Computed values

Q: What does RPBE give for a lone iridium adatom at a B step on Ir(111) whose edge has titanium in every second site (remark: the adatom is metastable, as it's lower once it enters or rearranges the surface; the added element's arrangement is assumed)?
A: The energy at the step's foot relative to the terrace is -0.906 eV.

Q: What does r²SCAN+rVV10 give for Cu/Cu(111), single adatom at an A-type step with alternating Cu and Ag edge atoms (remark: the added element's arrangement is assumed)?
A: The energy at the step's foot relative to the terrace is -0.580 eV.

Q: What does GGA-PBEsol give for a single Rh adatom at an A step (with a square microfacet), with Ru in every second site of its edge, of Rh(111) (remark: the added element's arrangement is assumed)?
A: The energy at the step's foot relative to the terrace is -1.342 eV.